At the rev-vdW-DF2 level, MoOF₃(ads) → MoF₃(ads) + O(ads) on the Mo(110) surface (remark: this method missed its lab check; the saddle has no imaginary mode on a rigid slab; an earlier saddle may be higher) shows a forward activation barrier from the adsorbed reactant of 0.38 eV.

According to optB88-vdW//rev-vdW-DF2, RuCl₂(CO)(ads) → RuCl(CO)(ads) + Cl(ads) on the Ru(0001) surface (remark: the same calculation in rev-vdW-DF2 missed its lab check; the saddle is mainly another motion than the bond's breaking) has a forward activation barrier from the adsorbed reactant of 0.07 eV.